Q: What does HSE06 give for an N atom (bonded to 4 Ga at 1.90 to 2.01 Å; 2.3 Å from the defect's centre; 6.0 Å into the GaN from the interface at the N face (000-1) of GaN) at interstitial H (charge -1; 4.6 Å into the GaN from the interface at the N face (000-1) of GaN) in a stack of Si3N4 on the polar faces of GaN (remark: one small model of the interface)?
A: The N IAO charge (ground state) is -0.85 e.